Calculated properties

Task: estimate the CCSD(T) embedded in RPA+ result for Sr vacancy hopping in strontium chloride (SrCl₂) (fluorite-type, 2- charge state) (remark: not checked against measurements).
Answer: migration energy for a single jump over the shortest distance (4.95 Å) 1.70 eV

Q: What does r2SCAN+rVV10 with HSE06 band edges give for Er on the Na site in cesium sodium erbium chloride (Cs₂NaErCl₆) (Fm3̄m) (at the defect's most favorable μ limit)?
A: The midgap formation energy is -1.96 eV.

Q: What does hybrid DFT (HSE06) give for a (010)-oriented surface of Cs₂RbCo(CN)₆ (P2₁/c) (terminated by N (out of CN₂) over CN (out of CN₂), C, Cs, N, C, RbCo, C, N, Cs, C, CN₂, CN₂ and C, from the bulk band edges)?
A: The conduction band minimum below the vacuum level is 1.8 eV.

Q: What does DFT (r2SCAN) give for a neutral vacant Cu site in copper mercury indium sulfide (Cu₂HgIn₂S₅) (Cm) (2a position, fractional coordinates 0.19, 0, 0.19, copper-rich environment)?
A: The formation energy before relaxation is 0.80 eV and the change in total magnetization is 0.0 μB.

Task: estimate the r2SCAN with HSE06 band edges result for interstitial O in Ba3Al4O9 (P-1) (remark: further charges may be stable).
Answer: ε(-2/0) − Ev 2.67 eV and Ec − ε(-2/0) 2.75 eV

Task: estimate the DFT (r2SCAN) result for a (0001)-oriented surface of strontium copper arsenide (SrCu₄As₂) (R3̄m) (terminated by Cu over Cu and As).
Answer: outward displacement of the outermost Cu atoms relative to the slab centre -0.43 Å

Q: What does DFT (r2SCAN) give for Si on Sb's site next to a vacancy of Sb in zinc-blende GaSb (F-43m) (remark: Si_Sb–v_Sb(-2) can rearrange into a lower defect; the host may rearrange around Si_Sb–v_Sb(-2); Si_Sb–v_Sb can rearrange into a lower defect)?
A: The ε(-2/0) − Ev is 0.37 eV.

Q: What does DD-RSH-CAM give for a vacant O site in Y₂(CO₃)₃ (I2₁3)?
A: The ε(-2/-1) − Ev is 9.18 eV and the Ec − ε(-2/-1) is 1.28 eV.

Task: estimate the r2SCAN with HSE06 band edges result for an Er-for-Ba substitution in BaGe₂O₅ (Cmce) (remark: further charges may be stable).
Answer: number of unpaired non-4f electrons (q = +1) 0.00 and number of unpaired non-4f electrons (q = 0) 1

Q: What does r2SCAN with HSE06 band edges give for S on O's site in Ga3O3(PO4) (R3m) (site 9b at 0.21 0.79 0.77) (remark: further charges may be stable)?
A: The zero-phonon line for electron capture in charge state +2 is 3.67 eV, the Franck-Condon shift dFC for capture of an electron by a center of charge +2 is 3.02 eV, the ⟨ħω⟩ (e⁻ capture, initial q = +2) is 49 meV, the lower bound to the Huang-Rhys S factor for electron capture at a centre in charge state +2 is 62.1 and the classical nonradiative multiphonon (NMP) barrier for electron capture in charge state +2 is 0.03 eV.

Q: What does r2SCAN with HSE06 band edges give for Sr₆ScAl(BO₃)₆ (R3̄) (remark: only lower bounds)?
A: The p-type pinning level above the valence band edge is 1.00 eV and the depth of the n-type pinning level below EC is 1.68 eV.

Task: estimate the r2SCAN with HSE06 band edges result for Ga vacancy in Cu2InGaS4 (I-4) (remark: further charges may be stable).
Answer: unpaired-spin count for q = -1 2, unpaired-spin count for q = -2 1 and unpaired-spin count for q = -3 0.00